First-principles data

We ran HSE06 on MoTi4C5 (I4/m) and found that its electronic density of states near the Fermi level (within about 0.2 eV) is 0.229 states/eV per atom.
When Zr4PdPt (P4/mmm) is calculated with optB88-vdW, the enthalpy of formation is -0.6 eV per atom.